First-principles data

According to N12, a neutral Cu vacancy (7-fold site) in Ca3Cu7Zn2 [C2/m] (36-atom cell) has a density of states within about 0.4 eV of the Fermi level of 0.464 states/eV per atom.
According to r²SCAN, rhombohedral Cs₂InBiI₆ [#148] has a formation energy of -1.2 eV per atom.
At the r2SCAN-L level, TaNbCSe$_{2}$ [Cm] (remark: doubtful: it includes the strain energy of another functional's geometry) shows an energy of mixing from Nb2CSe2 and Ta2CSe2 in the R-3m structure of -4.331 meV/atom.
According to r²SCAN, the (001) surface of CaAuZn2 [Cmcm] (10.2 Å film) (remark: doubtful) has a density of states within about 0.2 eV of the Fermi level of 0.452 states/eV per atom.